First-principles data

crystal & case & functional & remark & lattice thermal conductivity at 300 K with a boundary scattering length of 20 nm [W/(m·K)] & lattice thermal conductivity at 300 K with a boundary scattering length of 100 nm [W/(m·K)] & lattice thermal conductivity at 300 K with a boundary scattering length of 1000 nm [W/(m·K)] \\
\hline
4H-carborundum & Ni_Si, 4H polytype, hexagonal silicon site, q = -1, 3 unpaired spins, without phonon-carrier scattering, defect density 1e20 cm⁻³, orientation-averaged & r2SCAN + T-matrix and Boltzmann transport & this method missed its lab check on dopants that give free carriers; the defect's scattering is probably a little low; leaves out scattering by the defect's spin or reorientation & 25.0 & 53.7 & 102 \\